Calculated properties

crystal & symmetry & functional & lowest optical phonon at the zone centre (negative if imaginary) [cm⁻¹] \\
\hline
SrMgSb & I4/mmm & r²SCAN & 64.86 \\
SnSi2CGe2 & Imm2 & optB88-vdW & 60.73 \\
BAl2P2As & P3m1 & PET-MAD-S 1.6+D3(BJ) (machine-learned potential) & 85.73 \\
YScAu2Ge2 & P3m1 & SevenNet-l3i5 (machine-learned potential) & 62.36 \\